Computed values

We ran WC on tetragonal AlLaMgPd2 (space group P4/nmm, no. 129) and found that its density of states within about 0.2 eV of the Fermi level is 0.616 states/eV per atom.
We ran HSE06 hybrid DFT on the (100) surface of Fe8Al2Si (space group C2/m) (10.0 Å film) and found that its density of states within about 0.2 eV of the Fermi level is 0.313 states/eV per atom, its spin polarisation near the Fermi level is -14.25 % and its largest spin moment on one atom is 3.167 μB.